DFT results

Task: estimate the transition-state theory on rev-vdW-DF2//r²SCAN+rVV10 result for the reaction Hf(NMe2)4 → Hf(NMe2)3* + NMe2* (Hf(NMe2)4 = tetrakis(dimethylamido)hafnium) at a full inhibitor layer of 1,2,4-triazole (bound by triazole → C2H3N3*; 3.8 per nm²), less one molecule per cell, on clean Ru(0001) (10 Pa gas pressure, 1.57 nm² cell) (remark: not checked against measurements; from a constrained structure, not a true saddle; the inhibitors move aside, over an unknown barrier; the product can fall back, so it assumes a further step that takes 1 s; the rate leaves out the wait in a deeper state, so may be far too fast; the top may be a constrained point on the way into the layer; with estimated vibrations).
Answer: log10 of the site-normalized net reaction rate in s⁻¹ at 150 °C, with competing channels neglected -1.0, log10 of the site-normalized net reaction rate in s⁻¹ at 250 °C, with competing channels neglected -4.6 and log10 of the site-normalized net reaction rate in s⁻¹ at 350 °C, with competing channels neglected -7.1

Task: estimate the transition-state theory on r²SCAN+rVV10 result for the reaction O-H* + butanal → O-(butanal·H)* on amorphous SiO2 with 4.1 OH per nm² (1.45 nm² cell, gas at 10 Pa) (remark: this method missed its lab check on sticking probabilities; one patch of a glass that a learned potential made; the product can fall back, so it assumes a further step that takes 1 s; the slab has a lower form).
Answer: log10 of the site-normalized net reaction rate in s⁻¹ at 150 °C, with competing channels neglected -6.9, log10 of the site-normalized net reaction rate in s⁻¹ at 250 °C, with competing channels neglected -8.3, log10 of the site-normalized net reaction rate in s⁻¹ at 350 °C, with competing channels neglected -9.3 and log10 of the site-normalized net reaction rate in s⁻¹ at 450 °C, with competing channels neglected -10.0

Q: What does transition-state theory on r²SCAN+rVV10 give for the reaction N-H* + MoCl5 → N-MoCl4* + HCl at a full inhibitor layer of trichloro(propyl)silane (bound by Si(nPr)Cl3 + H* → SiC3H7Cl2* + HCl; 2.6 per nm²), less one molecule per cell, on amorphous Si3N4 with 4.3 NH2 and 4.3 NH per nm² (1.16 nm² cell, gas at 10 Pa) (remark: not checked against measurements; from a constrained structure, not a true saddle; its edge-sharing tetrahedra may be unusually reactive; one patch of a glass that a learned potential made; the separated products may be too high; the slab has a lower form; with estimated vibrations)?
A: The log10 of the site-normalized net reaction rate in s⁻¹ at 250 °C, with competing channels neglected is -6.5, the log10 of the site-normalized net reaction rate in s⁻¹ at 400 °C, with competing channels neglected is -5.5 and the log10 of the site-normalized net reaction rate in s⁻¹ at 550 °C, with competing channels neglected is -4.9.

Q: What does transition-state theory on optB88-vdW//r²SCAN+rVV10 give for the reaction butanal → butanal* (bound by its C and its O) on a-TiO2 with an OH site density of 4.1 sites/nm² (10 Pa gas pressure, 1.46 nm² cell) (remark: r2SCAN+rVV10 missed its lab check on sticking probabilities; one patch of a glass that a learned potential made; the product can fall back, so it assumes a further step that takes 1 s; with estimated vibrations)?
A: The log10 of the site-normalized net reaction rate in s⁻¹ at 150 °C, with competing channels neglected is -7.7, the log10 of the site-normalized net reaction rate in s⁻¹ at 250 °C, with competing channels neglected is -8.7, the log10 of the site-normalized net reaction rate in s⁻¹ at 350 °C, with competing channels neglected is -9.6 and the log10 of the site-normalized net reaction rate in s⁻¹ at 450 °C, with competing channels neglected is -10.2.

Task: estimate the transition-state theory on HSE06-D3(BJ)//r²SCAN+rVV10 result for the reaction [CH3S]* + Hf(NMe2)4 → NMe2* + [CH3S]Hf(NMe2)3 (Hf(NMe2)4 = tetrakis(dimethylamido)hafnium) at a full inhibitor layer of methanethiol (bound by MeSH + OH* → CH3S* + H2O; 3.3 per nm²), less one molecule per cell, on a-HfO2 with an OH site density of 6.7 sites/nm² (10 Pa gas pressure, 1.19 nm² cell) (remark: not checked against measurements; from a constrained structure, not a true saddle; in the adsorbed product the ligand only bridges to the surface; one patch of a glass that a learned potential made; the products lie above the transition state; with estimated vibrations).
Answer: log10 of the site-normalized net reaction rate in s⁻¹ at 150 °C, with competing channels neglected -1.5, log10 of the site-normalized net reaction rate in s⁻¹ at 250 °C, with competing channels neglected 0.5 and log10 of the site-normalized net reaction rate in s⁻¹ at 350 °C, with competing channels neglected 0.8

Task: estimate the transition-state theory on optB88-vdW//r²SCAN+rVV10 result for the reaction HfCp(NMe2)3 → C11H22HfN3* + H* (by C-H scission; HfCp(NMe2)3 = (cyclopentadienyl)tris(dimethylamido)hafnium) at a full inhibitor layer of aniline (bound by aniline → C6H6N* + ½ H2; 5.4 per nm²), less one molecule per cell, on clean Cu(111) (10 Pa gas pressure, 1.48 nm² cell) (remark: not checked against measurements; a product has no bond to the surface, and might desorb; an unconfirmed saddle; with estimated vibrations).
Answer: log10 of the site-normalized net reaction rate in s⁻¹ at 150 °C, with competing channels neglected -20.6, log10 of the site-normalized net reaction rate in s⁻¹ at 250 °C, with competing channels neglected -17.2 and log10 of the site-normalized net reaction rate in s⁻¹ at 350 °C, with competing channels neglected -14.8

Task: estimate the transition-state theory on r²SCAN+rVV10 result for the reaction MoCl5 → MoCl4* + Cl* at a full inhibitor layer of benzotriazole (bound by benzotriazole → C6H4N3* + ½ H2; 5.0 per nm²), less one molecule per cell, on pristine TiN(100) (10 Pa gas pressure, 1.78 nm² cell) (remark: not checked against measurements; from a constrained structure, not a true saddle; its electronic state is in doubt; the adsorbed precursor is ionized, so this holds only at about one per cell; the product can fall back, so it assumes a further step that takes 1 s; the rate leaves out the wait in a deeper state, so may be far too fast; the top may be a constrained point on the way into the layer; with estimated vibrations).
Answer: log10 of the site-normalized net reaction rate in s⁻¹ at 250 °C, with competing channels neglected -3.8, log10 of the site-normalized net reaction rate in s⁻¹ at 400 °C, with competing channels neglected -3.3 and log10 of the site-normalized net reaction rate in s⁻¹ at 550 °C, with competing channels neglected -4.9

Q: What does transition-state theory on r²SCAN+rVV10 give for the reaction WCl5 → WCl4* + Cl* on amorphous Al2O3 with 7.2 OH per nm² (1.11 nm² cell, gas at 10 Pa) (remark: this method missed its lab check on sticking probabilities; a higher saddle may lie on the way; an unconfirmed saddle; includes a surface proton's move; one patch of a glass that a learned potential made; other bonds change too; the adsorbed molecule has a nearly broken bond; the product can fall back, so it assumes a further step that takes 1 s; the product is barely a minimum; the slab has a lower form; with estimated vibrations)?
A: The log10 of the site-normalized net reaction rate in s⁻¹ at 150 °C, with competing channels neglected is -5.1, the log10 of the site-normalized net reaction rate in s⁻¹ at 250 °C, with competing channels neglected is -4.0, the log10 of the site-normalized net reaction rate in s⁻¹ at 350 °C, with competing channels neglected is -3.2 and the log10 of the site-normalized net reaction rate in s⁻¹ at 450 °C, with competing channels neglected is -3.0.

Q: What does transition-state theory on rev-vdW-DF2//r²SCAN+rVV10 give for the reaction [C5H7O2]* + Zr(NMe2)4 → NMe2* + [C5H7O2]Zr(NMe2)3* (Zr(NMe2)4 = tetrakis(dimethylamido)zirconium) at a full inhibitor layer of acetylacetone (enol) (bound by Hacac → C5H7O2* + ½ H2; 2.7 per nm²) on clean W(110) (10 Pa gas pressure, 1.48 nm² cell) (remark: not checked against measurements; a higher saddle may lie on the way; the product can fall back, so it assumes a further step that takes 1 s; with estimated vibrations)?
A: The log10 of the site-normalized net reaction rate in s⁻¹ at 150 °C, with competing channels neglected is -35.5, the log10 of the site-normalized net reaction rate in s⁻¹ at 250 °C, with competing channels neglected is -30.1 and the log10 of the site-normalized net reaction rate in s⁻¹ at 350 °C, with competing channels neglected is -26.5.

Task: estimate the transition-state theory on r²SCAN+rVV10 result for the reaction Hf(NMe2)4 → Hf(NMe2)3* + NMe2* (Hf(NMe2)4 = tetrakis(dimethylamido)hafnium) at a full inhibitor layer of aniline (bound by aniline + OH* → C6H6N* + H2O; 4.2 per nm²), less one molecule per cell, on Cu2O(100) with 5.6 bridging OH/nm² (model of native copper oxide) (10 Pa gas pressure, 1.43 nm² cell) (remark: not checked against measurements; a product has no bond to the surface, and might desorb; a surface atom is drawn up, over an unknown barrier; from a constrained structure, not a true saddle; the product can fall back, so it assumes a further step that takes 1 s; the top may be a constrained point on the way into the layer; with estimated vibrations).
Answer: log10 of the site-normalized net reaction rate in s⁻¹ at 150 °C, with competing channels neglected -20.6, log10 of the site-normalized net reaction rate in s⁻¹ at 250 °C, with competing channels neglected -17.9 and log10 of the site-normalized net reaction rate in s⁻¹ at 350 °C, with competing channels neglected -16.8

Q: What does transition-state theory on HSE06-D3(BJ)//r²SCAN+rVV10 give for the reaction NH2* + BuSH → SBu* + NH3 (BuSH = butanethiol) on AlN(0001), with NH2 on three in four of the top Al atoms and NH3 on the rest (1.00 nm² cell, gas at 10 Pa) (remark: r2SCAN+rVV10 missed its lab check on sticking probabilities; the polar slab has an unscreened field; the saddle may be that of another motion)?
A: The log10 of the site-normalized net reaction rate in s⁻¹ at 150 °C, with competing channels neglected is -18.6, the log10 of the site-normalized net reaction rate in s⁻¹ at 250 °C, with competing channels neglected is -15.0, the log10 of the site-normalized net reaction rate in s⁻¹ at 350 °C, with competing channels neglected is -12.6 and the log10 of the site-normalized net reaction rate in s⁻¹ at 450 °C, with competing channels neglected is -10.8.

Q: What does transition-state theory on r²SCAN+rVV10 give for the reaction butanal → C4H8O* (in which its C bonds to the surface's O) on hydroxylated m-ZrO2(-111) with 4.5 bridging OH/nm² (10 Pa gas pressure, 1.33 nm² cell) (remark: this method missed its lab check on sticking probabilities; a higher saddle may lie on the way; includes a rearrangement of the surface; no saddle was found; the product can fall back, so it assumes a further step that takes 1 s)?
A: The log10 of the site-normalized net reaction rate in s⁻¹ at 150 °C, with competing channels neglected is 1.0, the log10 of the site-normalized net reaction rate in s⁻¹ at 250 °C, with competing channels neglected is -2.0, the log10 of the site-normalized net reaction rate in s⁻¹ at 350 °C, with competing channels neglected is -4.1 and the log10 of the site-normalized net reaction rate in s⁻¹ at 450 °C, with competing channels neglected is -5.5.

Q: What does transition-state theory on rev-vdW-DF2//r²SCAN+rVV10 give for the reaction Mo(PhEt)2 → C16H19Mo* + H* (by C-H scission; Mo(PhEt)2 = bis(ethylbenzene)molybdenum) at a full inhibitor layer of butanal (bound by butanal → C4H7O* + ½ H2; 5.9 per nm²), less one molecule per cell, on clean Mo(110) (10 Pa gas pressure, 1.54 nm² cell) (remark: not checked against measurements; assumes that the H is carried off; with estimated vibrations)?
A: The log10 of the site-normalized net reaction rate in s⁻¹ at 150 °C, with competing channels neglected is -16.3, the log10 of the site-normalized net reaction rate in s⁻¹ at 250 °C, with competing channels neglected is -13.6 and the log10 of the site-normalized net reaction rate in s⁻¹ at 350 °C, with competing channels neglected is -11.8.

Task: estimate the transition-state theory on rev-vdW-DF2//r²SCAN+rVV10 result for the reaction Hf(NMe2)4 → Hf(NMe2)3* + NMe2* (Hf(NMe2)4 = tetrakis(dimethylamido)hafnium) at a full inhibitor layer of butanethiol (bound by BuSH → C4H9S* + ½ H2; 6.1 per nm²) on bare Co(0001) (1.47 nm² cell, gas at 10 Pa) (remark: not checked against measurements; a structure isn't fully relaxed; a surface atom is drawn up, over an unknown barrier; an inhibitor lifts off the surface, over an unknown barrier; from a constrained structure, not a true saddle; includes a rearrangement of the surface; the final products' energy is unknown; the inhibitors move aside, over an unknown barrier; with estimated vibrations).
Answer: log10 of the site-normalized net reaction rate in s⁻¹ at 150 °C, with competing channels neglected -56.6, log10 of the site-normalized net reaction rate in s⁻¹ at 250 °C, with competing channels neglected -46.9 and log10 of the site-normalized net reaction rate in s⁻¹ at 350 °C, with competing channels neglected -40.2